DFT results

At the ωB97M-V/SMD//B3LYP-D4 level, the second transition state in the aqueous oxidation of the In-N bond of InCl2(H2O)-NH2 (a cluster model of InN) by H2O2 (3 further explicit waters, etchant at 1 mol/L, multistep oxidation; at this point: In-O forms, N-O forms, In-N breaks and O-O breaks) (remark: probably too high, as this functional overestimates saddles with a long O-O bond) shows an IAO partial charge of the central In of 1.34 e, a charge of the departing N atom in the intrinsic atomic orbital basis of -0.73 e and a WBI(In–O, forming) of 0.24.